Calculated properties

Task: estimate the r2SCAN+rVV10 result for a C atom (bonded to H, 2 C and Mg; one of 7 alike) of intact adsorbed MgCp2 on (0001) face of beta-Si<sub>3</sub>N<sub>4</sub> bearing 6.0 NH<sub>2</sub> and 6.0 NH species per square nanometre (coverage 0.67 × 10¹⁴ cm⁻²) (remark: partly dissociated, with a bond stretched by over 18%).
Answer: bond length C-H 1.08 Å, shortest bond length C-C 1.40 Å, longest bond length C-C 1.42 Å, bond length C-Mg 2.48 Å and height above the adsorbate-free surface's top heavy atom 4.1 Å

Task: estimate the r2SCAN+rVV10 result for a C atom (in C5H7O2; bonded to H and 2 C) of reacted acetylacetone (enol) (split into C5H7O2 (on Si) and H (on O)) on dehydrated a-SiO<sub>2</sub> (strained, exposed Si sites, 1.4 free OH nm⁻²) (coverage 0.69 × 10¹⁴ cm⁻²) (remark: one small patch, and a learned potential made the glass; the surface is metastable, as it has a lower form; other products may be lower).
Answer: bond length C-H 1.08 Å, shortest bond length C-C 1.38 Å, longest bond length C-C 1.41 Å and height above the adsorbate-free surface's top heavy atom 0.9 Å

Task: estimate the r2SCAN+rVV10 result for a C atom (bonded to 3 H and C; one of 2 alike) of gaseous bis(ethylcyclopentadienyl)ruthenium (Ru(EtCp)2) (isolated-molecule calculation).
Answer: bond length C-H 1.09 Å and bond length C-C 1.52 Å

Task: estimate the r2SCAN+rVV10 result for a C atom (in C6H5S; bonded to H and 2 C) of reacted PhSH (split into C6H5S (on Ru) and H (on Ru)) on pristine ruthenium (0001) substrate (coverage 0.99 × 10¹⁴ cm⁻²) (remark: other products may be lower).
Answer: bond length C-H 1.09 Å, bond length C-C 1.44 Å and height above the adsorbate-free surface's top heavy atom 2.1 Å

Task: estimate the r2SCAN+rVV10 result for a C atom (bonded to 3 H and P; one of 3 alike) of gaseous trimethyl(trimethylphosphine)gold (AuMe3(PMe3)) (isolated-molecule calculation).
Answer: bond length C-H 1.09 Å and bond length C-P 1.82 Å

Task: estimate the r2SCAN+rVV10 result for a C atom (bonded to 3 H and C) of intact adsorbed EtSH on surface-hydroxylated m-HfO<sub>2</sub>(-111) (2.3 OH_t and 2.3 OH_br per nm²) (coverage 0.76 × 10¹⁴ cm⁻²).
Answer: bond length C-H 1.09 Å, bond length C-C 1.52 Å and height above the adsorbate-free surface's top heavy atom 2.1 Å

Task: estimate the r2SCAN+rVV10 result for a C atom (in C6H16NSi; bonded to H, N and 2 C; one of 2 alike) of reacted SiH3(NiPr2) (split into C6H16NSi (on O) and H (on Mo)) on 0.5 ML O(3-fold hollow)/Mo(110)-(2×1) (coverage 0.89 × 10¹⁴ cm⁻²) (remark: other products may be lower).
Answer: bond length C-H 1.09 Å, bond length C-N 1.48 Å, shortest bond length C-C 1.52 Å, longest bond length C-C 1.53 Å and height above the adsorbate-free surface's top heavy atom 3.0 Å

Q: What does r2SCAN+rVV10 give for a C atom (bonded to 2 H, O and C) of intact adsorbed EtOH on pristine tungsten (110) substrate (coverage 0.88 × 10¹⁴ cm⁻²)?
A: The bond length C-H is 1.09 Å, the bond length C-O is 1.46 Å, the bond length C-C is 1.51 Å and the height above the adsorbate-free surface's top heavy atom is 3.4 Å.

Q: What does r2SCAN+rVV10 give for a C atom (bonded to H and 2 C; the 2nd highest in binding energy of 3 such) of gaseous ethylbenzene (PhEt) (isolated-molecule calculation)?
A: The bond length C-H is 1.08 Å and the bond length C-C is 1.39 Å.

Q: What does DFT-r2SCAN give for a C dopant on an Al site adjacent to a H interstitial defect (C<sub>Al</sub>–H<sub>i</sub>) in alpha-Al<sub>2</sub>O<sub>3</sub> (q = 0, point group C3)?
A: The bond length C-H (at the defect) is 1.040 Å and the net spin moment is 0 μB.

Task: estimate the r2SCAN+rVV10 result for a C atom (in C2H5; bonded to 3 H and C) of reacted GaEt3 (split into C4H10Ga (on O) and C2H5 (on Ga)) on bare amorphous InGaZnO4 (coverage 0.86 per nm²) (remark: one small patch, and a learned potential made the glass; other products may be lower).
Answer: bond length C-H 1.09 Å, bond length C-C 1.53 Å and height above the adsorbate-free surface's top heavy atom 0.3 Å

Task: estimate the r2SCAN+rVV10 result for a C atom (bonded to 3 H and C; one of 4 alike) of gaseous tetraethyltin (SnEt4) (isolated-molecule calculation).
Answer: bond length C-H 1.09 Å and bond length C-C 1.53 Å

Task: estimate the r2SCAN+rVV10 result for a C atom (in CH3Cl2Si; bonded to 3 H and Si) of reacted SiMeCl3 (split into CH3Cl2Si (on Co and Si) and Cl (on Co and Si)) on bare CoSi2(111), ending in a Si-Co-Si trilayer (coverage 0.91 per nm²) (remark: other products may be lower).
Answer: bond length C-H 1.09 Å, bond length C-Si 1.86 Å and height above the adsorbate-free surface's top heavy atom 3.1 Å

Task: estimate the r2SCAN+rVV10 result for a C atom (in C9H15Pt; bonded to 2 H and C, and to Ir of the surface) of the adsorbed product of the step Pt(MeCp)Me3 → C9H15Pt* + H* (Pt(MeCp)Me3 dissociates at a C-H bond of the ring's methyl) on O-covered Ir(111) (0.25 ML, fcc sites, 2×2) (coverage 0.98 × 10¹⁴ cm⁻²) (remark: the product may have lower forms).
Answer: bond length C-H 1.09 Å, bond length C-C 1.47 Å, bond length C-Ir (to the surface) 2.14 Å and height above the adsorbate-free surface's top heavy atom 1.1 Å

Q: What does DFT-r2SCAN give for C at a substitutional site adjacent to a H interstitial defect (C<sub>Si</sub>–H<sub>i</sub>) in Si (C3v-symmetric defect, net charge -1)?
A: The bond length C-H (at the defect, 64-site cell, one k-point) is 1.142 Å and the net spin moment is 0 μB.

Task: estimate the r2SCAN+rVV10 result for a C atom (bonded to 3 H and C) of gaseous butylamine (BuNH2) (isolated molecule).
Answer: bond length C-H 1.09 Å and bond length C-C 1.52 Å

Q: What does r2SCAN+rVV10 give for a C atom (bonded to 3 H and C; one of 2 alike) of intact adsorbed iPrOH on bare NiSi(010), in the setting Pnma, whose b is the shortest axis (coverage 0.89 per nm²) (remark: the thin slab distorts; the surface is metastable, as it has a lower form)?
A: The bond length C-H is 1.09 Å, the bond length C-C is 1.51 Å and the height above the adsorbate-free surface's top heavy atom is 3.4 Å.

Q: What does r2SCAN+rVV10 give for a C atom (bonded to 3 H and C; one of 6 alike) of gaseous bis(tert-butylimido)bis(dimethylamido)molybdenum (Mo(NtBu)2(NMe2)2) (isolated molecule)?
A: The bond length C-H is 1.09 Å and the bond length C-C is 1.53 Å.

Q: What does r2SCAN+rVV10 give for a C atom (in C2H5; bonded to 2 H and C, and to 3 Co of the surface) of reacted GaEt3 (split into C4H10Ga (on Co) and C2H5 (on Co)) on bare Co(0001) (coverage 1.19 per nm²) (remark: other products may be lower)?
A: The bond length C-H is 1.12 Å, the bond length C-C is 1.54 Å, the shortest bond length C-Co (to the surface) is 2.17 Å, the longest bond length C-Co (to the surface) is 2.20 Å and the height above the adsorbate-free surface's top heavy atom is 1.7 Å.

Task: estimate the r2SCAN+rVV10 result for a C atom (in C3H7Cl2Si; bonded to 2 H and 2 C) of reacted Si(nPr)Cl3 (split into C3H7Cl2Si (on Ti) and Cl (on Ti)) on bare TiN(100) surface (coverage 0.86 × 10¹⁴ cm⁻²) (remark: other products may be lower).
Answer: bond length C-H 1.09 Å, shortest bond length C-C 1.53 Å, longest bond length C-C 1.54 Å and height above the adsorbate-free surface's top heavy atom 4.4 Å

Task: estimate the r2SCAN+rVV10 result for a C atom (bonded to H and 2 O, and to N of the surface) of intact adsorbed HCOOH on bare AlN(10-10) surface (coverage 1.08 × 10¹⁴ cm⁻²) (remark: at best metastable, as a reacted form is lower).
Answer: bond length C-H 1.10 Å, bond length C-O 1.40 Å, bond length C-N (to the surface) 1.50 Å and height above the adsorbate-free surface's top heavy atom 1.5 Å

Q: What does r2SCAN+rVV10 give for a C atom (bonded to 3 H and C; the higher in binding energy of 2 such; one of 2 alike) of gaseous bis(1-dimethylamino-2-methyl-2-propoxo)germanium (Ge(dmamp)2) (isolated-molecule calculation)?
A: The bond length C-H is 1.09 Å and the bond length C-C is 1.53 Å.

Task: estimate the r2SCAN+rVV10 result for a C atom (bonded to H and 2 C; the 3rd highest in binding energy of 3 such; one of 2 alike) of gaseous toluene (isolated molecule).
Answer: bond length C-H 1.08 Å and bond length C-C 1.39 Å

Task: estimate the r2SCAN+rVV10 result for a C atom (in C2H5S; bonded to 2 H, C and S) of the adsorbed product of the step OH* + EtSH → SEt* + H2O on hydroxylated anatase TiO2(001), with 4.7 terminal OH per nm² (coverage 0.78 per nm²) (remark: the real surface's full reconstruction is left out; the product may have lower forms).
Answer: bond length C-H 1.09 Å, bond length C-C 1.52 Å, bond length C-S 1.84 Å and height above the adsorbate-free surface's top heavy atom 1.5 Å